Calculated properties

We ran rev-vdW-DF2 on the reaction Ti(N(CH3)2)CpN* → Ti(N(CH3)2)(Cp)* + N* on N/Ti-terminated TiN(100) (remark: this method missed its lab check) and found that its activation energy from the adsorbed reactant is 2.71 eV.
When an O atom (bonded to 3 In and 1 Zn; 3.76 Å from the defect) at interstitial H (charge +1; as a hydroxyl; nearest metals Zn at 2.3 Å, Zn at 2.4 Å, In at 2.5 Å, Zn at 2.5 Å and Zn at 2.6 Å) in amorphous In-Zn oxide (In:Zn = 1:2) is calculated with LAK on r²SCAN geometries (remark: such values missed their lab check; a learned potential made the glass), the ¹⁷O NMR quadrupolar coupling parameter C_Q is 2.64 MHz.
When the aqueous TaO(OH)2-OTaO(OH)2 + HF reaction (Ta–O cleavage, Ta2O5 cluster model) (pathway with the entering group first bound to the metal, at 1 M etchant with 3 more explicit waters) is calculated with ωB97M-V/SMD//B3LYP-D4 (remark: this method missed its lab check; includes the metal's uptake of water; the metal may hold too few waters; forms with a further bridge, which can be much lower, were left out), the E_elec(RC) rel. to isolated reactants is -128.3 kJ/mol, the relative electronic energy of TS1 (Ta–F bond forming, separated reactants = 0) is -125.9 kJ/mol, the electronic energy ΔE of the second TS (transfer of H) measured from the separated reactants is -118.9 kJ/mol and the third-transition-state electronic energy ΔE measured from the isolated reactants (Ta–O bond scission accompanied by H transfer) is -137.0 kJ/mol.
We ran ωB97M-V/SMD//B3LYP-D4 on Si–N bond cleavage by aqueous HF2⁻ in the silicon nitride cluster model Si(OH)3-NHSiH3 (associative pathway, 4 additional explicit waters, etchant concentration 1 mol/L) (remark: this method missed its lab check; ωB97M-V's Si-N barriers are far below those from measured etch rates) and found that its gas-phase electronic energy component of the Gibbs free energy of activation at 25 °C is -70.1 kJ/mol, its continuum solvation contribution to the Gibbs energy of activation at 25 °C is 47.3 kJ/mol, its ZPE contribution to ΔG‡ at 25 °C is 13.6 kJ/mol, its ΔH‡_thermal (25 °C, excl. ZPE) is -5.9 kJ/mol and its entropy correction (-TΔS) to the Gibbs activation energy at 25 °C is 64.9 kJ/mol.